Calculated properties

When tetragonal ordered PtIn<sub>1.5</sub>Ga<sub>0.5</sub> [P-4m2, tetragonal] (under 1.5 GPa pressure) is calculated with GGA-PBE, the ΔV/V is -1.502 %.
We ran GGA-PBE on Co4GeSi3 [R3] (at 4.5 GPa) and found that its ΔV/V is -2.087 %.
We ran r2SCAN meta-GGA on tetragonal NbBiLi<sub>2</sub>O<sub>6</sub> [P4/m, tetragonal] (under 8 GPa pressure) and found that its ΔV/V is -4.943 %.
When trigonal GaInPSb [P3m1, trigonal] (under 6 GPa pressure) is calculated with GGA-PBEsol, the ΔV/V is -8.107 %.